Computed values

YbNi2P2 (100) (space group No. 139) (7.7 Å slab) was studied in r2SCAN+rVV10, where its density of states within about 0.2 eV of the Fermi level equals 1.067 states/eV per atom.
Within r2SCAN+rVV10, the (110) surface of ZrNiCuAl (space group F-43m) (4.3 Å film) is found to have an ionization potential of 4.08 eV.
Within HSE06, In3Te (space group No. 62) (remark: doubtful: it includes the strain energy of another functional's geometry) is found to have an energy of formation of -0.13 eV per atom.
Within r2SCAN, the (10-10) surface of HfZr2 (space group P6/mmm) (4.3 Å film) is found to have a surface energy of 2.05 J/m².
Rhodium substituting for tin in α-SnS (1 in every 16 substituted) was studied in PBEsol, where its net spin moment of the cell equals 1 μB and its largest spin moment on one atom equals 0.369 μB.
Cd2CuP2O8 (space group No. 2) was studied in LDA, where its calculated band gap equals 0.00 eV.
Manganese substituting for tungsten in hexagonal WO3 (space group No. 191) (1 in every 6 substituted) was studied in r2SCAN+rVV10 (remark: doubtful: the moment doesn't fit the electron count, so bands are partly filled on this k-mesh), where its net spin moment of the cell equals 4.12 μB and its largest spin moment on one atom equals 2.251 μB.
Within r2SCAN, GeSnC3 (space group No. 44) is found to have an energy of formation of 1.07 eV per atom.
Zr substituting for Y (site 2 of 2) in Y3ScPt12 (space group P4/mmm) (1 in 6) was studied in MACE-MPA-0 (machine-learned potential), where its substitution energy equals -0.30 eV.
AuRhGeSeS3 (space group C2/m) was studied in HSE06, where its density equals 6.826 g/cm³, its mean distance to the nearest neighbour equals 2.392 Å, its lattice constant a equals 12.41 Å, its lattice constant b equals 7.262 Å, its lattice constant c equals 7.274 Å and its β of the conventional cell equals 125.6 °.
Within PBEsol, a neutral copper antisite on the molybdenum site in Ti4MoCu3 (space group No. 123) (32-atom simulation cell) is found to have a density of states within about 0.4 eV of the Fermi level of 1.104 states/eV per atom, a spin polarisation near the Fermi level of 3.22 %, a net spin moment of the cell of 5.913 μB and a largest spin moment on one atom of 0.519 μB.
Ba2Sr2Ca3 (001) (space group No. 2) (17.4 Å slab) was studied in SOGGA, where its calculated band gap equals 0.00 eV.
Li3Ta3O8N (space group No. 1) (intermediate defect pair) was studied in r2SCAN+D3(BJ)-ATM (remark: doubtful: the reference from which the result counts may be unsound), where its interaction energy of the pair (negative for attraction) equals -0.952 eV.
HfW2TiO8 (001) (space group No. 71) (6.9 Å slab) was studied in PET-OMat-S (machine-learned potential), where its surface energy equals 0.85 J/m².
Within HSE06, phosphorus substituting for arsenic in BaMgAsF (space group No. 129) (1 in every 8 substituted) (remark: doubtful: it includes the strain energy of another functional's geometry) is found to have a substitution energy of 0.15 eV.
Palladium substituting for iron in L12 Ni3Fe (1 in every 8 substituted) was studied in r2SCAN+rVV10, where its density of states within about 0.4 eV of the Fermi level equals 0.639 states/eV per atom, its spin polarisation near the Fermi level equals -60.42 %, its net spin moment of the cell equals 39.2 μB and its largest spin moment on one atom equals 3.211 μB.